Calculated properties

Sc5Ge4 (#62)
functional: r²SCAN
formation energy: -0.9 eV per atom

Co8N (#225)
functional: r²SCAN
formation energy: 0.1 eV per atom

Tl3Cr2NpSe6 (#12)
functional: r²SCAN+rVV10
formation energy: -0.9 eV per atom

MgNi2Fe3Sb(PO4)6 (P1)
functional: r²SCAN+U
formation energy: -2.2 eV per atom

C6H12CaO12S2 (#2)
functional: r²SCAN+rVV10
formation energy: -1.0 eV per atom

FrRb2TaTe4 (#121)
functional: r²SCAN+rVV10
formation energy: -0.9 eV per atom

Sc6GaTe5 (#12)
functional: r²SCAN+rVV10
formation energy: -1.2 eV per atom

GeI3Br4 (#38)
functional: r²SCAN+rVV10
formation energy: -0.4 eV per atom

SrRhAl4 (#51)
functional: r²SCAN
formation energy: -0.6 eV per atom

La2Pd4InAl (#164)
functional: r²SCAN
formation energy: -0.9 eV per atom

CsCaCo2Cl8 (#2)
functional: r²SCAN+U+rVV10
formation energy: -1.6 eV per atom

SrCoIn6 (P4/mmm)
functional: r²SCAN
formation energy: -0.2 eV per atom

Ag5GaAl2 (Pbam)
functional: r²SCAN
formation energy: 0.0 eV per atom

TiAu6Al (C2/m)
functional: r²SCAN
formation energy: -0.3 eV per atom

Au3SnBi (P21/c)
functional: r²SCAN
formation energy: 0.0 eV per atom

Cu2AuF8 (#12)
functional: r²SCAN+U+rVV10
formation energy: -1.4 eV per atom

Y3SBr7 (P3m1)
functional: r²SCAN+rVV10
formation energy: -2.1 eV per atom

Rb3PmSm2S6 (C2/m)
functional: r²SCAN+rVV10
formation energy: -2.2 eV per atom

Y6Cu2Ag (#71)
functional: r²SCAN
formation energy: -0.2 eV per atom

BiNi2Te2 (#194)
functional: r²SCAN+rVV10
formation energy: -0.2 eV per atom

Ga2HfCl6 (P-31m)
functional: r²SCAN+rVV10
formation energy: -1.5 eV per atom

RuI2Cl2 (#65)
functional: r²SCAN+rVV10
formation energy: -0.5 eV per atom

NiIrS4 (#14)
functional: r²SCAN
formation energy: -0.4 eV per atom

YPa4S5 (#87)
functional: r²SCAN
formation energy: -1.8 eV per atom

C8H14N4O (P-1)
functional: r²SCAN+rVV10
formation energy: -0.1 eV per atom

Sc2Pt3In (#164)
functional: r²SCAN
formation energy: -1.1 eV per atom

Co6RhPt (#187)
functional: r²SCAN
formation energy: 0.0 eV per atom

KCaCu2Cl6 (#2)
functional: r²SCAN+rVV10
formation energy: -1.6 eV per atom

VMn2Ru3 (#123)
functional: r²SCAN
formation energy: -0.2 eV per atom

Ti2RuZn (#123)
functional: r²SCAN
formation energy: -0.5 eV per atom

MgFeInO4 (#74)
functional: r²SCAN+U
formation energy: -2.1 eV per atom

K4CePu3S8 (#166)
functional: r²SCAN+rVV10
formation energy: -2.0 eV per atom